crystal	symmetry	system	functional	result
Ta2N	#162	Ge on the Ta site, 16.7% Ge	DFT (r2SCAN)	near-Fermi-level density of states (DOS, window half-width ≈ 0.4 eV) 0.346 states/eV per atom
InGa5Sb6	#1	-	DFT (PBEsol)	lattice parameter along the a axis 4.370 Å; unit cell dimension b 7.572 Å; length of lattice vector c 11.57 Å
AgGaOS	#14	-	sX-LDA	theoretical lowest direct bandgap 1.490 eV
rhombohedral BiFeO3	R3c	Y substituting for Bi, 1 in 8	MS-PBEl	theoretical maximum gap around the Fermi energy 1.621 eV; theoretical electronic gap between occupied and empty levels 1.621 eV